Calculated properties

PBE+D3(BJ) predicts that GaVS2Se2 (P2/m) has a DOS within ~0.2 eV of EF of 0.517 states/eV per atom, a spin polarization near the Fermi level of 23.78 % and a highest spin magnetic moment among all atomic sites of 0.466 μB.
LAK gives VTiBa₂O₆ (P4/mmm, #123) (uniaxially strained by +3% along [001]) a total magnetic moment per atom of 0.10 Bohr magnetons per atom.
PBE predicts that GdHf2Ge2 (I4/mmm) has a DOS within ~0.2 eV of EF of 0.891 states/eV per atom, a spin polarization near the Fermi level of -8.72 % and a highest spin magnetic moment among all atomic sites of 6.797 μB.
LDA gives SnSiO₄ (Cmmm, #65) (ε_biax = -0.5% in the (001) plane) (remark: without LO-TO splitting) a highest-frequency Γ mode without LO–TO splitting of 853 cm-1.
LDA gives TaGe (F-43m, #216) a DOS within ~0.2 eV of EF of 0.820 states/eV per atom and an average band velocity magnitude at EF of 3.884 10⁵ m/s.
PBEsol predicts that Ti₂CS MAX phase has a DOS within ~0.2 eV of EF of 0.237 states/eV per atom.
PBE0 predicts that 3R-AlCuO₂ has a theoretical electronic band gap of 4.44 eV.
WC predicts that a 2D sheet of GeBiSbTe₄ (+1% in-plane biaxial strain) (remark: doubtful) has an EA of 4.42 eV.
PBE gives Al₂GaScN₄ (Pm, #6) ((010) in-plane biaxial strain of +4.5%, no out-of-plane cell relaxation) an effective mass of electrons of 0.29 m_e.
PBEsol predicts that full-Heusler SnFe₂Ti (ε_biax = +1% in the (001) plane) (remark: doubtful) has a DOS within ~0.2 eV of EF of 0.151 states/eV per atom.
r²SCAN gives TaSiC₂ (R3m, #160) a θD^el of 525.8 K.
WC gives Li₂Na₃F₅ (R-3m, #166) (remark: doubtful) a directional harmonic mean hole mass ⟨1/mh*⟩⁻¹ of 3.074 m_e.